First-principles data

Calculations on a magnesium interstitial (Mg$_{\mathrm{i}}$) in hexagonal magnesium carbodiimide (MgCN$_{2}$) (space group P6$_{3}$/mmc) (in the growth regime where the defect forms most readily) with r²SCAN with HSE06 band edges yield a formation energy (charge +2, Fermi level at VBM) of -0.71 eV and a formation energy (charge +1, Fermi level at VBM) of 1.35 eV.